First-principles data

compound; space group; system; theory; remark; result
Ru; P63/mmc; N trapped at a vacancy, vacancies in equilibrium, under 1 bar of N2, if no compound forms; PBEsol on rescaled r2SCAN geometries; not checked against measurements; "log₁₀ solubility of N (N/host atomic ratio) at 100 °C -49.2; log₁₀ solubility of N (N/host atomic ratio) at 400 °C -29.1; log₁₀ solubility of N (N/host atomic ratio) at 800 °C -19.7"
OH-terminated amorphous Al2O3 (7.2 OH nm⁻²); -; "reaction O-[C3H7Cl2Si]* + MoCl5 → O-MoCl4* + [C3H7Cl2Si]Cl at a full inhibitor layer of trichloro(propyl)silane (bound by Si(nPr)Cl3 + H* → SiC3H7Cl2* + HCl; 2.7 per nm²), 1.11 nm² cell"; optB88-vdW//r2SCAN+rVV10; "not checked against measurements; one patch of a glass that a learned potential made; the slab has a lower form"; "saddle-point energy relative to the isolated reactants 0.64 eV; Ea from the adsorbed state 1.71 eV; final-state energy with products adsorbed, relative to reactants at infinite separation -0.34 eV; energy of the separated products relative to the separated reactants 0.06 eV"
interstitial Cu in amorphous HfSiO4; -; charge +1, mean over cells; r2SCAN+rVV10 on r2SCAN geometries; "not checked against measurements; a learned potential made the glass"; effective migration barrier over 10 Å, measured from the lowest site 1.07 eV
low-density amorphous InGaZnO4 (5.24 g/cm³); -; "O atom (bonded to 1 In, 1 Ga and 1 Zn; 3.18 Å from the defect) at an O vacancy holding one H (charge +1; as H on metal; the missing O was bonded to 2 Ga and 1 Zn; nearest metals Ga at 1.8 Å, Ga at 2.1 Å, Zn at 2.7 Å, In at 3.6 Å and In at 3.9 Å)"; LAK on r2SCAN geometries; "such values missed their lab check; a learned potential made the glass"; ¹⁷O quadrupole coupling C_Q (eQV_zz/h) 4.83 MHz